| Formula | System | Functional | Remark | 0 K thermochemical threshold energy [eV] |
|---|---|---|---|---|
| gas-phase dissociative electron attachment e⁻ + HfCl3(SMe) → HfCl2(SMe)⁻ + Cl | - | r²SCAN-D4//ωB97X-D3(BJ) | not checked against measurements; a ground state's spin is unsure | 4.44 |
| gas-phase ion-pair dissociation e⁻ + MoCl3Br → MoCl3⁺ + Br⁻ + e⁻ | - | ωB97M-V//ωB97X-D3(BJ) | not checked against measurements | 8.49 |
| gas-phase dissociative electron attachment e⁻ + InMe(NiPr2) → In(NiPr2) + CH3⁻ | - | B2GP-PLYP-D3(BJ)//ωB97X-D3(BJ) | not checked against measurements | 0.65 |
| the gas-phase dissociative electron attachment e⁻ + HfCpF → HfCp + F⁻ | - | ωB97M-V//ωB97X-D3(BJ) | not checked against measurements; spin-contaminated | 3.60 |
| the gas-phase dissociative electron attachment e⁻ + ZnS → Zn + S⁻ | - | ωB97M-V//ωB97X-D3(BJ) | not checked against measurements | -0.80 |
| the gas-phase ion-pair formation e⁻ + Pd(allyl)H → PdH⁻ + allyl⁺ + e⁻ | - | CCSD(T)//ωB97X-D3(BJ) | not checked against measurements | 9.08 |
| the gas-phase dissociative ionization e⁻ + GeMe3(OCH2CF3) → GeMe3 + OCH2CF3⁺ (rearranged) + 2 e⁻ | - | r²SCAN-D4//ωB97X-D3(BJ) | not checked against measurements | 11.88 |
| gas-phase ion-pair formation e⁻ + RhCp(CO)(NCMe) → Rh(CO)(NCMe)⁺ + Cp⁻ + e⁻ | NCMe: acetonitrile | ωB97M-V//ωB97X-D3(BJ) | not checked against measurements; a ground state's spin is unsure | 7.65 |
| gas-phase EI fragmentation SnCl2Br2 + e⁻ → [SnCl2Br]⁺ + Br + 2e⁻ | - | CCSD(T)//ωB97X-D3(BJ) | not checked against measurements | 11.51 |
| ionizing electron–AsH2(SiH3) collision producing AsH2 + SiH3⁺ + 2e in the gas phase | - | PBE0-D3(BJ)//ωB97X-D3(BJ) | not checked against measurements | 10.95 |
| gas-phase dissociative ionization e⁻ + MoCp(NH2) → Mo(NH2)⁺ + Cp + 2 e⁻ | - | B2GP-PLYP-D3(BJ)//ωB97X-D3(BJ) | not checked against measurements | 10.86 |
| gas-phase dissociative ionization e⁻ + GeCl2(NMe3) → GeCl2 + NMe3⁺ + 2 e⁻ | - | B2GP-PLYP-D3(BJ)//ωB97X-D3(BJ) | not checked against measurements | 8.94 |
| the gas-phase dissociative ionization e⁻ + TiCpBr2 → TiBr2 + Cp⁺ + 2 e⁻ | - | ωB97M-V//ωB97X-D3(BJ) | not checked against measurements | 12.22 |
| gas-phase dissociative ionization e⁻ + GaMePh → GaMe⁺ + Ph + 2 e⁻ | - | B2GP-PLYP-D3(BJ)//ωB97X-D3(BJ) | not checked against measurements | 9.73 |
| gas-phase dissociative electron attachment e⁻ + GaCpCl2 → GaCpCl⁻ (rearranged) + Cl | - | r²SCAN-D4//ωB97X-D3(BJ) | not checked against measurements | 1.41 |
| gas-phase ion-pair formation e⁻ + BBr3(PMe3) → BBr3⁻ + PMe3⁺ + e⁻ | - | r²SCAN-D4//ωB97X-D3(BJ) | not checked against measurements | 8.02 |